Calculated properties

Experiment gives undoped CdSe0.4Te0.6 (alloy) a band gap of 1.32 eV (minimum of gap versus composition). HSE12 gives a neutral vacant Te site (site 2 of 2) in orthorhombic ordered CdSe0.4Te0.6 (Imm2) (simulation box of 30 atoms) a computed maximum gap around the Fermi energy of 1.869 eV and a computed occupied-unoccupied gap of 1.869 eV.
PBEsol gives a neutral vacant Cu site in Heusler InCu2Ti (Fm-3m) (simulation box of 32 atoms) a DOS near EF (about ±0.4 eV) of 0.523 states/eV per atom.
HSE06 gives NiCo2Pt (P3m1) a mean atomic volume of 13 Å^3/atom.
EAM (force field) predicts that orthorhombic PtNi5Co4 (Amm2) has a mean atomic volume of 11 Å^3/atom.